First-principles data

HgCdTe2 [Pmn21], Te on Cd's site, in the growth that favours it most / r²SCAN+rVV10 with HSE06 band edges / ΔH<sub>f</sub> (E<sub>F</sub> = E<sub>VBM</sub> + E<sub>g</sub>/2): 1.27 eV